Calculated properties

α-cristobalite SiO<sub>2</sub>(101) with a single-silanol density of 4.9 nm⁻², reaction O-H* + SiHMe3 → O-SiMe3* + H2 (first ligand exchange), cell area 1.63 nm² by r2SCAN+rVV10 (remark: this method missed its lab check on barriers) => activation barrier (from the adsorbed state) 1.60 eV, transition-state energy (relative to the separated reactants) 1.17 eV, reverse barrier (from the adsorbed products) 2.61 eV, overall barrier (largest rise from any state to a later one, desorption included) 1.60 eV